1. oxygen vacancy near the a-SiO2/a-InGaZnO4 interface, 3.1 Å into the amorphous InGaZnO4 from interface 2, total charge 0, reaction: the O vacancy + H2 → 2 H on its cations: HISS (remark: one path at one site in one model; an end point may not be fully relaxed; the path dips below its end; not checked against measurements) energy of the reaction-path end point relative to the neutral site and H2 at infinite separation 0.09 eV